Simulation summary

DFT-PBEsol gives Ti2CuAl3 in #166 a density of states within about 0.4 eV of the Fermi energy of 0.869 states/eV per atom.
r²SCAN+SOC gives a neutral Se vacancy (5-fold site) in Ba3MgLa3Se8 in R-3m (30-atom cell) a density of states within about 0.4 eV of the Fermi energy of 0.391 states/eV per atom.